First-principles data

## tetragonal HfZr4C4N (space group I4/mmm, #139), (110)-oriented surface, 4.6 Å slab
r²SCAN results
theoretical energy gap: 0.00 eV

## rhombohedral MgAl2TiO6 (space group R3, #146), P substituting for O (site 1 of 2), 1 in every 24 substituted
PBEsol results
net magnetic moment of the simulation cell (spin only): 1 μB
largest atomic spin magnetic moment: 0.377 μB